Computed values

the Co(PF2) adsorbate on the Al/Co-terminated CoAl(110) facet was studied in rev-vdW-DF2, where its shortest bond from adsorbate Co to surface Co equals 2.29 Å, its shortest bond from adsorbate Co to surface Al equals 2.33 Å, its shortest bond from adsorbate P to surface Co equals 2.10 Å, its shortest bond from adsorbate P to surface Al equals 2.71 Å, its Co-F bond length within the adsorbate equals 2.14 Å and its longest F-P bond length within the adsorbate equals 1.73 Å.

Co(EtCp) adsorbed on Co(0001) was studied in rev-vdW-DF2, where its shortest bond from adsorbate Co to surface Co equals 2.26 Å, its longest C-C bond length within the adsorbate equals 1.52 Å and its longest Co-C bond length within the adsorbate equals 2.13 Å.